DFT results

V₄Al₅ (I4/mmm); r2SCAN+rVV10; density of states within about 0.2 eV of the Fermi energy: 0.575 states/eV per atom